First-principles data

[optB88-vdW//r2SCAN+rVV10] amorphous SiO2 with 4.1 OH per nm², reaction [C6H4N3]* + Ru(EtCp)2 → EtCp* + [C6H4N3]Ru(EtCp) (Ru(EtCp)2 = bis(ethylcyclopentadienyl)ruthenium) at a full inhibitor layer of benzotriazole (bound by benzotriazole + OH* → C6H4N3* + H2O; 2.1 per nm²), less one molecule per cell,, 1.45 nm² cell (remark: not checked against measurements; from a constrained structure, not a true saddle; one patch of a glass that a learned potential made; the reference layer relaxed to a lower form; the slab has a lower form): ΔE‡ relative to the separated reactants = 1.24 eV, ΔE‡ (from the adsorbed state) = 2.40 eV